Calculated properties

Co2In2Cu [R3m] was studied in DFT (PBEsol), where its calculated bandgap energy equals 0.00 eV. Within r2SCANh, Pt2AgS4 [P2/m] is found to have a calculated bandgap energy of 0.99 eV. Within GW (G0W0 from PBE), monoclinic Si (silicon) [C2/m, no. 12] (under biaxial strain of +2.4% in the (010) plane) is found to have a calculated bandgap energy of 1.08 eV. When unstrained Si (phase not stated) is measured, the band gap is 1.12 eV (indirect, intrinsic). triclinic C8Br8O2Te2 [P-1, no. 2] was studied in HSE06+D3, where its calculated bandgap energy equals 1.57 eV. Within HSE06+D3, orthorhombic SO2Cl2 (sulfuryl chloride) [Fdd2, no. 43] is found to have a calculated bandgap energy of 5.92 eV. Within r2SCAN meta-GGA, orthorhombic Cd4MgHgBe2Te8 [Imm2, no. 44] ([001]–[010] shear strain: +1.2%) is found to have a calculated bandgap energy of 1.26 eV. BaSrAl4O8 [P1] was studied in TASK, where its calculated bandgap energy equals 6.85 eV. trigonal MgPb3Sn2Se6 [P3m1, no. 156] was studied in HSE06 hybrid DFT, where its calculated bandgap energy equals 0.32 eV.